DFT results

amorphous SiO2 with 4.1 Si-CH3 per nm², etch step (*O)3Si(CH3) + HF(g) + HF(g) → (*O)2SiF(CH3) + *OH + HF(g) (HF breaking the Si-O back bond, with a second HF as the proton's relay), at the Si that starts bonded to O at 1.61, O at 1.64, O at 1.66 and C at 1.84 Å, whose 1.66 Å bond breaks, 1.45 nm² cell | HSE06-D3(BJ)//r2SCAN+rVV10 (remark: may include the release of crowding strain; one patch of a glass that a learned potential made; one site of one small amorphous model) | calculated electronic band gap of the thin slab model at the end of the step, including surface states, with any evolved gas removed: 6.75 eV | highest occupied orbital energy ε_HOMO of the slab relative to E_vac (post-step, any volatile product removed): -7.67 eV | bottom of the slab's unoccupied states relative to vacuum at the end of the step, with any evolved gas removed: -0.93 eV
β-Si3N4(10-10) with 4.5 NH2 and 4.5 NH per nm², etch step (*N)3Si(NH2) + HF(g) → (*N)3SiF + NH3(g) (HF replacing NH2, with a neighbouring group of the surface as the proton's relay), 1.32 nm² cell | HSE06-D3(BJ)//r2SCAN+rVV10 | calculated initial thin-slab band gap including surface states: 4.67 eV | pre-reaction highest occupied energy level of the slab with respect to vacuum: -5.52 eV | E_LUMO − E_vac of the slab before reaction: -0.85 eV | calculated electronic band gap of the thin slab model at the end of the step, including surface states, with any evolved gas removed: 4.87 eV | highest occupied orbital energy ε_HOMO of the slab relative to E_vac (post-step, any volatile product removed): -5.69 eV | bottom of the slab's unoccupied states relative to vacuum at the end of the step, with any evolved gas removed: -0.82 eV
H/Si(111), reaction SiHCl3(g) + H* → SiHCl2* + HCl(g) (exchange with a surface group; the two bonds swap partners) at a surface Si atom, A_cell = 1.15 nm² | HSE06-D3(BJ)//r2SCAN+rVV10 (remark: its k-points omit Γ, so the gap may be too wide) | calculated band gap of the thin slab before the reaction step (surface states included): 1.68 eV | vacuum-aligned highest occupied eigenvalue of the initial slab: -5.24 eV | vacuum-referenced LUMO level of the slab prior to the reaction: -3.56 eV | calculated thin-slab band gap including surface states at the transition state: 1.68 eV | calculated thin-slab band gap with surface states for the product surface after any gaseous product has desorbed: 1.68 eV | highest occupied orbital energy E_HOMO of the reacted slab (vacuum level at zero, any gaseous product desorbed): -5.52 eV
clean Si(001)-2×1, calculated in a cell of four dimers, neutral Ge atom on Si's site, A_cell = 1.18 nm² | HSE06-D3(BJ)//r2SCAN+rVV10 (remark: its k-points omit Γ, so the gap may be too wide) | calculated gap of the thin slab with its surface states (with Ge in the third atomic layer (between the dimer rows)): 0.83 eV | highest occupied level of the slab (with Ge in the third atomic layer (between the dimer rows), relative to vacuum): -5.49 eV | lowest unoccupied level of the slab (with Ge in the third atomic layer (between the dimer rows), relative to vacuum): -4.66 eV | calculated gap of the thin slab with its surface states (with Ge in the third atomic layer (under a dimer row)): 0.81 eV | highest occupied level of the slab (with Ge in the third atomic layer (under a dimer row), relative to vacuum): -5.47 eV | lowest unoccupied level of the slab (with Ge in the third atomic layer (under a dimer row), relative to vacuum): -4.66 eV
H-covered 4H-SiC(0001), neutral Ga atom on Si's site, 0.98 nm² cell | HSE06-D3(BJ)//r2SCAN+rVV10 (remark: a state is metallic, and so sensitive to the k-mesh; its electronic state is in doubt; its k-points omit Γ, so the gap may be too wide) | calculated gap of the thin slab with its surface states (with Ga in the third atomic layer): 0.16 eV | highest occupied level of the slab (with Ga in the third atomic layer, relative to vacuum): -6.60 eV | lowest unoccupied level of the slab (with Ga in the third atomic layer, relative to vacuum): -6.44 eV | calculated gap of the thin slab with its surface states (with Ga in the fifth atomic layer): 0.10 eV | highest occupied level of the slab (with Ga in the fifth atomic layer, relative to vacuum): -6.53 eV | lowest unoccupied level of the slab (with Ga in the fifth atomic layer, relative to vacuum): -6.43 eV